Within DFT-PBEsol, the band of the C-C stretch of CH2 bonded to two C (mixed with the bend of CH bonded to two C and Ru; one mode per cell) at the reacting site after the step Ru(chd)(CO)3 → Ru(chd)(CO)2* + CO (chd = 1,3-cyclohexadiene) on alpha-cristobalite SiO<sub>2</sub> (101) surface carrying 4.9 × 10¹⁴ single silanols/cm² (supercell cross-section 1.6 nm²) (remark: such values missed their lab check in r2SCAN+rVV10; the product may have lower forms) is found to have a wave number (harmonic) of 848 1/cm.